| crystal | symmetry | system | functional | remark | result |
|---|---|---|---|---|---|
| surface reaction HCOOH(ad) → HCOO(ad) + H(ad) on ethylbenzene-modified Mo(321) (1.2 molecules nm⁻²) | - | 1.67 nm² cell, PhEt: ethylbenzene | rev-vdW-DF2 | not checked against measurements | reaction energy E$_{rxn}$, non-interacting separate adsorbates -1.36 eV |
| InGaZnO4 | P2/m | Al on Zn's site next to Li on Zn's site, with its cations ordered, net spin 1 μB at charge +1 and 0 μB at charge 0 | HSE06 | such values missed their lab check | accepting-mode phonon energy ħΩ for charge state +1, along the +1/0 configuration coordinate 23 meV; lattice relaxation energy in charge state 0, starting from the relaxed structure of charge state +1 1.45 eV; Huang–Rhys factor for lattice relaxation after the charge-state change +1 → 0, evaluated in charge state 0 43; accepting-mode phonon energy ħΩ for charge state 0, along the +1/0 configuration coordinate 31 meV; full width at half maximum of the emission band at 0 K for electron capture at charge +1 0.47 eV |
| fluorinated wurtzite ZnO(0001), with 5.6 bridging F per nm² | - | recoil ejection of O from the surface, PKA: O with 4 O–Zn bonds to the surface, depth from topmost atom: 1.69 Å, E$_{PKA}$ = 8.959 eV, direction: outward normal, cell: 1.08 nm², temperature: 0 K, one trajectory | r2SCAN molecular dynamics | - | spin moment inside the atomic spheres of the oxygen at 58.63 fs 1.39 Bohr magnetons; spin moment inside the atomic spheres of the oxygen at 76.62 fs 1.48 Bohr magnetons |
| monoclinic HfO$_{2}$ | P2$_{1}$/c, monoclinic | nearest-neighbor Nb$_{\mathrm{Hf}}$–C$_{\mathrm{O}}$ pair, charge +2, spin 1/2, on the O site with 3 Hf at a mean 2.08 Å, about C1 symmetry, nucleus: O with 3 Hf at 2.05 to 2.11 Å, 2.8 Å from the atom with the most spin | DD-PBE0 on HSE06 geometries | - | ¹⁷O isotropic hyperfine coupling constant -7.39 MHz; ¹⁷O anisotropic HFCC A$_{aniso}$ (A∥ = A$_{iso}$ + 2A_aniso) -2.95 MHz; ¹⁷O quadrupole coupling constant -0.77 MHz; net unpaired spin inside the atomic Voronoi polyhedron 0.018 electrons |